Computed values

r²SCAN predicts that an ordered alloy with B on 1 of 8 Al sites in AlN (space group P6_3mc) (wurtzite structure, neutral Al7BN8 cell of symmetry P3m1, in tension along [0001], other stresses relaxed) (remark: the structure may change to another form before the highest stress) has a transverse strain (along [2-1-10], at 11.6% tensile strain) of -1.5 %, a transverse strain (along [2-1-10], at 12.8% tensile strain) of -1.5 %, a transverse strain (along [2-1-10], at 13.4% tensile strain) of -1.5 %, a transverse strain (along [2-1-10], at 13.8% tensile strain) of -1.5 % and a transverse strain (along [2-1-10], at 14.1% tensile strain) of -1.7 %. GGA-PBEsol predicts that FeCo (space group Pm-3m) (in tension along [111], other stresses relaxed) has a transverse strain (perpendicular to the load and to [1-10], at 1% tensile strain) of -0.2 %, a transverse strain (perpendicular to the load and to [1-10], at 2.5% tensile strain) of -0.6 %, a transverse strain (perpendicular to the load and to [1-10], at 5% tensile strain) of -1.1 %, a transverse strain (perpendicular to the load and to [1-10], at 7.5% tensile strain) of -1.6 %, a transverse strain (perpendicular to the load and to [1-10], at 10% tensile strain) of -2.2 % and a transverse strain (perpendicular to the load and to [1-10], at 12.5% tensile strain) of -2.7 %.